First-principles data

Task: estimate the PBE result for rock-salt NaI (uniaxial strain ∥ [111]: -4.5%).
Answer: hole conductivity effective mass (directional harmonic mean) 0.773 m_e, energy relative to the unstrained structure 4.025 meV atom⁻¹ and uniaxial tensile stress (negative in compression) -0.792 GPa

Q: What does PBE give for La3AgGeS7 (P63) (-1% biaxial strain in the (0001) plane)?
A: The hole conductivity effective mass (directional harmonic mean) is 1.068 m_e, the energy relative to the unstrained structure is 1.469 meV atom⁻¹ and the mean biaxial stress (tension positive) is -0.934 GPa.

Task: estimate the LDA result for cubic perovskite CaHfO3 (Pm-3m) (remark: doubtful).
Answer: hole conductivity effective mass (directional harmonic mean) 2.131 m_e

Q: What does r²SCAN give for SnSiSe4 (I-4) (remark: doubtful)?
A: The hole conductivity effective mass (directional harmonic mean) is 0.708 m_e.